DFT results

RPBE predicts that BaSrZr2O6 (space group Amm2) (remark: doubtful) has a hole mass (harmonic mean over directions) of 1.341 m_e. r2SCAN predicts that ordered Hf$_{0.75}$Zr$_{0.25}$O$_2$ (space group P$\bar{4}$m2, No. 115) ((100) biaxial strain, ε = +1%) has a hole mass (harmonic mean over directions) of 1.260 m_e, an energy relative to the unstrained cell of 1.808 meV/atom and a mean in-plane stress, positive in tension of 2.858 GPa. PBEsol gives GaB$_3$N$_2$P$_2$ (space group P3m1, No. 156) a hole mass (harmonic mean over directions) of 0.387 m_e. r2SCAN predicts that SnSiO4 (space group Cmmm) has a hole mass (harmonic mean over directions) of 1.373 m_e. PBEsol gives K$_5$AgTe$_3$ (potassium silver telluride) (space group P$\bar{6}$2m, No. 189) (remark: doubtful) a hole mass (harmonic mean over directions) of 3.357 m_e. r2SCAN predicts that SnSiC2 (space group P63mc) has a hole mass (harmonic mean over directions) of 0.481 m_e. MS2 gives HfZrS4 (space group P4/nbm) (remark: doubtful) a hole mass (harmonic mean over directions) of 0.359 m_e. PBE gives Al$_4$SbPAs$_2$ (space group Pm, No. 6) a hole mass (harmonic mean over directions) of 0.238 m_e. LDA gives Ge5STe4 (space group Cm) (+2.4% biaxial strain in the (001) plane, other dimensions held) a hole mass (harmonic mean over directions) of 0.347 m_e. PBEsol gives Sr2YInSe5 (space group Cmc21) a hole mass (harmonic mean over directions) of 0.519 m_e. PBEsol gives a two-dimensional structure of ZnSnCl$_6$ (zinc tin chloride) (remark: doubtful) a hole mass (harmonic mean over directions) of 2.780 m_e. PBEsol predicts that CaTi$_2$SnO$_6$ (calcium titanium tin oxide) (space group P4/mmm, No. 123) (remark: doubtful) has a hole mass (harmonic mean over directions) of 0.772 m_e. LDA gives ordered Ga$_{0.5}$Al$_{0.5}$N (space group P3m1, No. 156) a hole mass (harmonic mean over directions) of 0.684 m_e. PBE gives a two-dimensional structure of SnSSe a hole mass (harmonic mean over directions) of 0.366 m_e. PBE gives InGaO$_3$ (indium gallium oxide) (space group R32, No. 155) (remark: doubtful) a hole mass (harmonic mean over directions) of 2.518 m_e. PBE gives Ruddlesden-Popper Ba$_3$Zr$_2$S$_7$ (space group I4/mmm, No. 139) (-2.4% biaxial strain parallel to (001), zero out-of-plane strain) a hole mass (harmonic mean over directions) of 0.820 m_e, an energy relative to the unstrained cell of 15.98 meV/atom and a mean in-plane stress, positive in tension of -4.212 GPa.